Calculations on GeSi9 [R3m] ((0001) biaxial strain, ε = -1.5%) with GFN1-xTB (tight binding) yield a calculated band gap of 0.38 eV. With LDA, we obtain for Hf2SnSiO8 [I-4m2] ((001) biaxial strain, ε = +3%) a calculated band gap of 3.43 eV.